Simulation summary

With hybrid DFT (HSE06), we obtain for O vacancy with added F near the amorphous La2O3/amorphous SiO2 interface (distance from interface 1 into the amorphous La2O3: 3.1 Å) (remark: one site in one model; shallow levels aren't counted) a stable charge with the Fermi level at the VBM of amorphous La2O3 of 1 e and a stable charge with the Fermi level at the CBM of amorphous La2O3 of -1 e.